Q: What does r2SCAN+U give for tetragonal Fe2 Mo2 O9 (I4/m)?
A: The ρ is 2.62 g/cc.

Task: estimate the r2SCAN meta-GGA result for SrNi2AsP (P4/nmm).
Answer: ρ 5.89 g/cc, decomposition energy (negative if stable) 67 meV per atom, atomisation energy per atom 4.27 eV per atom and DOS(EF) 0.61 per eV per atom

Task: estimate the r2SCAN meta-GGA result for MgTiNbSn (Ama2).
Answer: ρ 6.20 g/cc, atomisation energy per atom 4.16 eV per atom and DOS(EF) 0.45 per eV per atom

Q: What does r2SCAN meta-GGA give for rhombohedral Ba2 Ni1 O6 Ta1 (R3m)?
A: The ρ is 7.34 g/cc, the decomposition energy (negative if stable) is 30 meV per atom and the atomisation energy per atom is 6.12 eV per atom.

Task: estimate the r2SCAN meta-GGA result for cubic Ir1 Sb1 Th1 (F-43m).
Answer: ρ 11.86 g/cc and atomisation energy per atom 6.26 eV per atom

Task: estimate the r2SCAN meta-GGA result for orthorhombic As1 Li1 Se2 (Pca2_1).
Answer: ρ 4.25 g/cc, decomposition energy (negative if stable) 25 meV per atom and atomisation energy per atom 2.99 eV per atom

Task: estimate the r2SCAN meta-GGA result for tetragonal H4 In1 Rb1 (I4_1/a).
Answer: ρ 3.04 g/cc, decomposition energy (negative if stable) 33 meV per atom and atomisation energy per atom 2.21 eV per atom

Task: estimate the DFT (PBE) result for hexagonal Hg1 P1 U1 (P6_3/mmc).
Answer: ρ 12.43 g/cc, decomposition energy (negative if stable) 700 meV per atom, atomisation energy per atom 3.27 eV per atom and DOS(EF) 1.67 per eV per atom

Task: estimate the r2SCAN meta-GGA result for Sm4MgCu (F-43m).
Answer: ρ 6.67 g/cc, decomposition energy (negative if stable) 10 meV per atom and DOS(EF) 0.94 per eV per atom

Task: estimate the r2SCAN+U result for BaCo2(AsO4)2 (R-3).
Answer: ρ 5.19 g/cc

Task: estimate the r2SCAN meta-GGA result for tetragonal Br4 Cu1 Ga1 (P-42c).
Answer: ρ 4.24 g/cc, decomposition energy (negative if stable) -38 meV per atom and atomisation energy per atom 2.79 eV per atom

Task: estimate the r2SCAN+rVV10 result for GeH3Cl (Cmc21).
Answer: ρ 2.37 g/cc, decomposition energy (negative if stable) 49 meV per atom and atomisation energy per atom 2.71 eV per atom